r2SCAN+rVV10 gives an O atom (bonded to Ru, and to Si of the surface; one of 2 alike) of intact adsorbed RuO4 on Si<sub>0.5</sub>Ge<sub>0.5</sub>(100)-(2×1) with the dangling bond of every dimer atom saturated by one Cl (coverage 0.82 per nm²) (remark: one random arrangement of the alloy; at best metastable, as a reacted form is lower; a bond of the surface opens) a bond length O-Ru of 1.91 Å, a bond length O-Si (to the surface) of 1.69 Å and a height above the adsorbate-free surface's top heavy atom of -0.2 Å.